a-SiO2 with a surface OH coverage of 4.1 per nm², reaction C3H9OSi* + H* → C3H10OSi at a full inhibitor layer of (dimethylamino)trimethylsilane (bound by SiMe3(NMe2) + H* → SiC3H9* + C2H7N; 2.8 per nm²), 1.45 nm² cell; transition-state theory on HSE06-D3(BJ)//r²SCAN+rVV10 (remark: r2SCAN+rVV10 missed its lab check on layers' densities and losses; a lower path may exist; an unconfirmed saddle; one patch of a glass that a learned potential made; the slab has a lower form; with estimated vibrations); forward activation energy from the Arrhenius equation at 250 °C 1.63 eV; base-10 logarithm of the forward rate constant in s⁻¹ at 250 °C -2.2; log10(k_rev/s⁻¹) at 250 °C 11.2
a-InGaZnO4, O atom (neighbours Ga at 1.89 Å (which has 4 O), In at 2.12 Å (6 O), Zn at 2.17 Å (4 O), In at 2.19 Å (5 O); 2.78 Å from the defect) at an O vacancy (charge 0; the missing O was bonded to 1 In, 1 Ga and 2 Zn; nearest metals In at 1.7 Å, Zn at 1.9 Å, Zn at 2.1 Å, Ga at 2.6 Å and In at 3.3 Å); DFT-r2SCAN (remark: not checked against measurements; a learned potential made the glass; with the core hole its sign may differ); initial-state O 1s core-level binding energy shift relative to the O average in the defect-free film 0.81 eV; O 1s binding energy shift in the initial-state approximation, relative to the same atom without the defect 0.30 eV